- Cr3Si (Pm-3n), randomly placed Cr atoms on Si sites, 6.2 per 100 lattice sites, or 25% of the Si sites: r2SCAN on PBEsol geometries g(E_F), electronic density of states per atom at the Fermi level 0.75 states/(eV atom)
- amorphous SiO2 surface with an OH density of 4.1 nm⁻², methoxo(methyl)bis(methylcyclopentadienyl)hafnium adsorbed on a full inhibitor layer of (dimethylamino)trimethylsilane (bound by SiMe3(NMe2) + H* → SiC3H9* + C2H7N; 2.8 per nm²), less one molecule per cell,, 1.45 nm² periodic slab, gas held at 10 Pa: transition-state theory on optB88-vdW//r2SCAN+rVV10 (remark: not checked against measurements; one patch of a glass that a learned potential made; the slab has a lower form; with estimated vibrations) log10(θ) at adsorption-desorption equilibrium for the intact molecule, 250 °C, reactions ignored -3.6